With rVV10, we obtain for 1T-tin diselenide a bulk modulus B_0 of 35 GPa. With DFT (PBE), we obtain for Sc3BPb (Pm-3m) a bulk modulus B_0 of 79 GPa.